Crystal & System & Functional & Sb-F distance [Å] & Sb-Cl distance (center to ligand) [Å] & Cl-Sb-Cl angle [degrees] & Cl-Sb-F angle [degrees] \\
\hline
gaseous SbFCl2 & name: dichlorofluoroantimony & ωB97X-D3(BJ) & 1.898 & 2.312 & 97 & 96 \\